r²SCAN on HSE06 geometries gives Pb at the Al position in alpha-Al2O3 (charge 0, spin 1/2, about C3 symmetry, nucleus: Pb with 6 O at 2.10 to 2.33 Å, part of the defect and with the most spin) (remark: the isotropic part lacks core polarization) an isotropic ²⁰⁷Pb hyperfine coupling a of 41990 MHz and an axial ²⁰⁷Pb hyperfine coupling b (A∥ = a + 2b) of 38.8 MHz.